When the aqueous cleavage of the B-O bond of B(OH)F-OSi(OH)3 (a cluster model of borosilicate glass) by water (helped by NH3) (3 further explicit waters, etchant at 1 mol/L, associative path) is calculated with ωB97M-V/SMD//B3LYP-D4 (remark: this method missed its lab check), the maximum Gibbs energy rise from the reactants or any minimum to a later transition state at 25 °C is 54.1 kJ mol⁻¹, the log₁₀(k_TST/s⁻¹) per bond (25 °C, [etchant] = 1 M) is 3.3 and the per-bond log_10(k_TST/L mol⁻¹ s⁻¹) at 25 °C in the dilute limit is 8.6. When the aqueous cleavage of the Si-O bond of Si(OSiH3)3-OH (a cluster model of SiO2) by water (helped by F⁻) (3 further explicit waters, etchant at 1 mol/L, associative path) is calculated with LC-ωPBE-D3(BJ)/SMD//B3LYP-D4 (remark: this method missed its lab check), the maximum Gibbs energy rise from the reactants or any minimum to a later transition state at 25 °C is 72.3 kJ mol⁻¹ and the log₁₀(k_TST/s⁻¹) per bond (25 °C, [etchant] = 1 M) is 0.1. When Si-N bond breaking by H2O in the water-solvated Si(CH3)2(NH2)-NHSiH3 cluster model of SiCN (associative route in pure H₂O, 3 explicit waters in addition to the reactants) is calculated with PBE0-D3(BJ)/SMD//B3LYP-D4 (remark: this method missed its lab check; rough, as its top isn't a saddle; ωB97M-V's Si-N barriers are far below those from measured etch rates), the maximum Gibbs energy rise from the reactants or any minimum to a later transition state at 25 °C is 79.5 kJ mol⁻¹ and the log10 of the reaction rate per bond in 1/s from the Eyring equation for pure water at 25 °C is -1.1. When the aqueous oxidation of the Si-Si bond of SiH2(OH)-SiH2BH3⁻ (a cluster model of boron-doped silicon) by peracetic acid (+3 explicit H₂O, c(etchant) = 1 mol/L, stepwise oxidation, alternative to the most favorable path found) is calculated with r2SCAN-D4/SMD//B3LYP-D4 (remark: this method missed its lab check), the maximum Gibbs energy rise from the reactants or any minimum to a later transition state at 25 °C is 75.0 kJ mol⁻¹. When HF2⁻-induced rupture of the Ge–Ge bond in the model germanium cluster Ge(OH)3-GeH3 in water with NH4⁺ present (3 extra explicit H2O, [preassociated etchant] = 1 M, associative mechanism) is calculated with ωB97M-V/SMD//B3LYP-D4 (remark: this method missed its lab check; ωB97M-V's barriers for Ge and SiGe are far above those from measured etch rates), the maximum Gibbs energy rise from the reactants or any minimum to a later transition state at 25 °C is 148.1 kJ mol⁻¹ and the lg(k/s⁻¹) per bond from Eyring theory at 25 °C and c(preassociated etchant) = 1 mol/L is -13.2. We ran LC-ωPBE-D3(BJ)/SMD//B3LYP-D4 on Si–O bond cleavage in SiF3-OGe(OH)3 (a cluster model of SiGe oxide) by H3PO4 in aqueous solution (explicit solvation by 3 further H2O, 1 mol dm⁻³ etchant, by an associative mechanism) (remark: this method missed its lab check) and found that its maximum Gibbs energy rise from the reactants or any minimum to a later transition state at 25 °C is 40.6 kJ mol⁻¹ and its log₁₀(k_TST/s⁻¹) per bond (25 °C, [etchant] = 1 M) is 5.7. We ran ωB97M-V/C-PCM//B3LYP-D4 on hydrolysis of the Si–N bond in the silicon nitride cluster model Si(OH)3-NHSiH3 by water in aqueous solution (2 additional explicit water molecules, pure water, associative pathway, not the lowest one found) (remark: this method missed its lab check; ωB97M-V's Si-N barriers are far below those from measured etch rates) and found that its maximum Gibbs energy rise from the reactants or any minimum to a later transition state at 25 °C is 107.2 kJ mol⁻¹. When the aqueous cleavage of the Si-C bond of Si(OH)3-CH3 (a cluster model of a low-k organosilicate) by F⁻ (1 further explicit water, etchant at 1 mol/L, associative path) is calculated with ωB97M-V/C-PCM//B3LYP-D4 (remark: this method missed its lab check; B3LYP-D4 and ωB97M-V disagree, so the saddle may be misplaced; with so few waters the barrier may be far off), the maximum Gibbs energy rise from the reactants or any minimum to a later transition state at 25 °C is 135.3 kJ mol⁻¹ and the log₁₀(k_TST/s⁻¹) per bond (25 °C, [etchant] = 1 M) is -10.9. When water-induced silicon–oxygen bond rupture in a cluster model of P2O5–SiO2 glass, SiF3-OPO(OH)2, in aqueous media (associative route in pure H₂O, 3 explicit waters in addition to the reactants) is calculated with r2SCAN-D4/SMD//B3LYP-D4 (remark: this method missed its lab check), the maximum Gibbs energy rise from the reactants or any minimum to a later transition state at 25 °C is 22.5 kJ mol⁻¹ and the log10 of the reaction rate per bond in 1/s from the Eyring equation for pure water at 25 °C is 8.9. We ran r2SCAN-D4/SMD//B3LYP-D4 on the wet-etch step in which aqueous OH⁻ breaks the Si-O bond of the SiO2 cluster model SiF3-OSi(OH)3 (+1 explicit H2O, [etchant] = 1 M, associative route) (remark: this method missed its lab check; with so few waters the barrier may be far off) and found that its maximum Gibbs energy rise from the reactants or any minimum to a later transition state at 25 °C is 81.8 kJ mol⁻¹ and its log₁₀(k_TST/s⁻¹) per bond (25 °C, [etchant] = 1 M) is -1.5. When the cleavage of the Ge–O bond by aqueous F⁻ in the Ge(OH)3-OGe(OH)3 cluster model of GeO2 (explicit solvation by 4 further H2O, 1 mol dm⁻³ etchant, by an associative mechanism) is calculated with LC-ωPBE-D3(BJ)/SMD//B3LYP-D4 (remark: this method missed its lab check), the maximum Gibbs energy rise from the reactants or any minimum to a later transition state at 25 °C is 60.5 kJ mol⁻¹ and the log₁₀(k_TST/s⁻¹) per bond (25 °C, [etchant] = 1 M) is 2.2. We ran LC-ωPBE-D3(BJ)/SMD//B3LYP-D4 on the breaking of the Si-N bond by HF2⁻(aq) in SiN_x modeled as the cluster Si(NH2)2F-NHSiH3 (explicit solvation by 6 further H2O, 1 mol dm⁻³ etchant, by an associative mechanism) (remark: this method missed its lab check; probably overstates the barrier, as another protonated group would leave first; another path, with a much lower barrier, may be taken instead; ωB97M-V's Si-N barriers are far below those from measured etch rates) and found that its effective activation Gibbs energy at 25 °C (maximum rise above the lowest preceding minimum, reactants and off-path minima included) is 59.3 kJ mol⁻¹ and its log₁₀(k_TST/s⁻¹) per bond (25 °C, [etchant] = 1 M) is 2.4. When the wet-etch step in which aqueous H2PO4⁻ breaks the Si-N bond of the SiCN cluster model Si(CH2SiH3)(OH)2-NHSiH3 (explicit solvation by 3 further H2O, 1 mol dm⁻³ etchant, by an associative mechanism) is calculated with ωB97M-V/C-PCM//B3LYP-D4 (remark: this method missed its lab check; ωB97M-V's Si-N barriers are far below those from measured etch rates), the maximum Gibbs energy rise from the reactants or any minimum to a later transition state at 25 °C is 69.2 kJ mol⁻¹ and the log₁₀(k_TST/s⁻¹) per bond (25 °C, [etchant] = 1 M) is 0.7. When the cleavage of the Si–O bond by aqueous F⁻ in the Si(OSiH3)(OH)2-OSiH3 cluster model of SiO2 (+1 explicit H2O, [etchant] = 1 M, associative route) is calculated with DLPNO-CCSD(T)/CBS//B3LYP-D4 plus ωB97M-V/SMD solvation (remark: this method missed its lab check; with so few waters the barrier may be far off), the maximum Gibbs energy rise from the reactants or any minimum to a later transition state at 25 °C is 46.5 kJ mol⁻¹ and the log₁₀(k_TST/s⁻¹) per bond (25 °C, [etchant] = 1 M) is 4.7. We ran r2SCAN-D4/SMD//B3LYP-D4 on the aqueous cleavage of the Si-N bond of SiF3-N(SiH3)2 (a cluster model of silicon nitride) by OH⁻ (4 further explicit waters, etchant at 1 mol/L, associative path) (remark: this method missed its lab check; ωB97M-V's Si-N barriers are far below those from measured etch rates) and found that its maximum Gibbs energy rise from the reactants or any minimum to a later transition state at 25 °C is 68.1 kJ mol⁻¹ and its log₁₀(k_TST/s⁻¹) per bond (25 °C, [etchant] = 1 M) is 0.9. When the Ge(GeH3)2(OH)-GeH3 + H2SO5 reaction in water (Ge–Ge bond oxidation, Ge cluster model) (concerted oxidation pathway, 3 extra explicit waters, 1 mol L⁻¹ pre-associated etchant) is calculated with LC-ωPBE-D3(BJ)/SMD//B3LYP-D4 (remark: this method missed its lab check; B3LYP-D4 and ωB97M-V disagree, so the saddle may be misplaced; ωB97M-V's barriers for Ge and SiGe are far above those from measured etch rates), the maximum Gibbs energy rise from the reactants or any minimum to a later transition state at 25 °C is 129.1 kJ mol⁻¹ and the lg(k/s⁻¹) per bond from Eyring theory at 25 °C and c(preassociated etchant) = 1 mol/L is -9.8.